Calculated properties

a free-standing (100) slab of tetragonal (P42/nmc) Hf0.5Zr0.5O2 with 8 cation layers (indexed using lattice parameters 3.6, 3.6 and 5.2 Å, Hf planes alternating with Zr planes, 1 O-to-NH exchange(s) per 37 Å² on each of the two surfaces) was studied in PBEsol on r2SCAN+rVV10 geometries (remark: not checked against measurements; the film left that phase as it relaxed, and what it became depends on the search), where its area-normalized excess energy ΔE/2A (average of both faces, relative to the crystal and free NH3 and H2O at 0 K) equals 1.689 J/m2 and its ΔE vs. bulk m-phase (P21/c) and free NH3 and H2O at 0 K equals 595.6 meV per cation.
a Pca2_1 HfO2 (011) slab in vacuum (5 cation layers) (c as the polar axis, unpassivated) was studied in one-shot HSE06 on r2SCAN+rVV10 orbitals and geometries (remark: not checked against measurements; includes the effect of the field from its faces' net charge), where its slab energy in excess of the bulk crystal divided by the total area of both surfaces equals 1.746 J/m2 and its energy above the bulk monoclinic (P21/c) polymorph equals 881.4 meV per cation.
Within PBEsol on r2SCAN+rVV10 geometries, an unsupported (111) nanosheet comprising 3 cationic layers of orthorhombic Pbcn-ZrO2 (indexed with a = 5.0 Å, b = 5.6 Å, c = 5.2 Å, no adsorbates) (remark: not checked against measurements; the Pbcn crystal isn't quite a minimum; the film left that phase as it relaxed, and what it became depends on the search) is found to have a slab energy in excess of the bulk crystal divided by the total area of both surfaces of 1.045 J/m2, an energy above the bulk monoclinic (P21/c) polymorph of 683.3 meV per cation and an absolute value of the vacuum-level discontinuity across the film of 0.00 eV.